DFT results

PET-OMAD-S (machine-learned potential) predicts that TiRu2IrAl2 (Cmmm) (remark: without LO-TO splitting) has a highest-frequency Γ mode without LO–TO splitting of 355 cm-1. MACE-MPA-0 (machine-learned potential) predicts that YMgSiGe2 (P3m1) (remark: without LO-TO splitting) has a highest-frequency Γ mode without LO–TO splitting of 269 cm-1. PBEsol predicts that vuorelainenite (V2MnO4) (remark: not the ground state; without LO-TO splitting) has a highest-frequency Γ mode without LO–TO splitting of 626 cm-1. PBEsol predicts that K4CuP2S8 (P-1) (remark: without LO-TO splitting) has a highest-frequency Γ mode without LO–TO splitting of 581 cm-1. MACE-MPA-0 (machine-learned potential) gives GaRuMg (Pmmm) ((100) plane strained biaxially by +2.4%) (remark: without LO-TO splitting) a highest-frequency Γ mode without LO–TO splitting of 244 cm-1. BEEF-vdW predicts that AuTi3 (P4/mmm) ((001) plane strained biaxially by +1%) (remark: without LO-TO splitting) has a highest-frequency Γ mode without LO–TO splitting of 285 cm-1. r2SCAN+D3(BJ) gives NOClF4 (I4cm) (P = 1.5 GPa) (remark: without LO-TO splitting) a highest-frequency Γ mode without LO–TO splitting of 2289 cm-1. HSE06 predicts that NiAgIn4 (P4/mmm) (at 1.5 GPa) (remark: without LO-TO splitting) has a highest-frequency Γ mode without LO–TO splitting of 190 cm-1.